DFT results

r2SCAN+rVV10 gives Zr3NbTe8 (R-3m, no. 166) a monolayer thickness excluding van der Waals radii of 3.64 Å, a monolayer strain on release from the crystal of 0.2 %, a bulk interlayer spacing of 7.02 Å and a minimum interatomic separation between neighbouring layers of 4.05 Å.
r2SCAN+rVV10 predicts that Fe2Se (Cmcm, no. 63) has a monolayer thickness excluding van der Waals radii of 5.41 Å, a bulk interlayer spacing of 8.10 Å and a minimum interatomic separation between neighbouring layers of 3.69 Å.
r2SCAN+rVV10 gives Cd(NO3)(OH)·H2O (Pbca, no. 61) a monolayer thickness excluding van der Waals radii of 5.93 Å, a bulk interlayer spacing of 6.66 Å and a minimum interatomic separation between neighbouring layers of 1.93 Å.
r2SCAN+U+rVV10 predicts that CrOF (Pmmn) has a monolayer thickness excluding van der Waals radii of 4.19 Å, a bulk interlayer spacing of 5.54 Å and a minimum interatomic separation between neighbouring layers of 2.79 Å.
r2SCAN+rVV10 gives tantalum nickel selenide (Cmcm, no. 63) a monolayer thickness excluding van der Waals radii of 4.32 Å, a monolayer strain on release from the crystal of 0.0 %, a bulk interlayer spacing of 6.47 Å and a minimum interatomic separation between neighbouring layers of 3.73 Å.
r2SCAN+rVV10 gives Ni2Al2Se5 (P-3m1, no. 164) a monolayer thickness excluding van der Waals radii of 12.16 Å, a monolayer strain on release from the crystal of 0.0 %, a bulk interlayer spacing of 15.54 Å and a minimum interatomic separation between neighbouring layers of 4.01 Å.
r2SCAN+rVV10 gives MnVSe4 (C2/m, no. 12) a monolayer thickness excluding van der Waals radii of 2.97 Å, a monolayer strain on release from the crystal of -1.2 %, a bulk interlayer spacing of 5.82 Å and a minimum interatomic separation between neighbouring layers of 3.54 Å.
r2SCAN+rVV10 gives Pb2TeBr2 (P-3m1, no. 164) a monolayer thickness excluding van der Waals radii of 7.12 Å, a monolayer strain on release from the crystal of -0.9 %, a bulk interlayer spacing of 9.79 Å and a minimum interatomic separation between neighbouring layers of 3.83 Å.
r2SCAN+rVV10 predicts that aluminium oxychloride (Pmmn, no. 59) has a monolayer thickness excluding van der Waals radii of 4.99 Å, a monolayer strain on release from the crystal of 0.0 %, a bulk interlayer spacing of 7.79 Å and a minimum interatomic separation between neighbouring layers of 3.68 Å.
r2SCAN+rVV10 predicts that NaAg2RuBr8 (P2/m, no. 10) has a monolayer thickness excluding van der Waals radii of 3.17 Å, a bulk interlayer spacing of 5.91 Å and a minimum interatomic separation between neighbouring layers of 3.55 Å.
r2SCAN+U+rVV10 gives ZnMnCl4 (P2/m) a monolayer thickness excluding van der Waals radii of 2.78 Å, a monolayer strain on release from the crystal of 0.0 %, a bulk interlayer spacing of 5.81 Å and a minimum interatomic separation between neighbouring layers of 3.64 Å.
r2SCAN+rVV10 predicts that CdClF (R-3m, no. 166) has a monolayer thickness excluding van der Waals radii of 5.94 Å, a monolayer strain on release from the crystal of -0.2 %, a bulk interlayer spacing of 8.85 Å and a minimum interatomic separation between neighbouring layers of 3.68 Å.